First-principles data

Sc3Ti5N8 in R-3m was studied in DFT-r2SCAN, where its DOS within ~0.4 eV of E_F equals 0.351 states/eV per atom.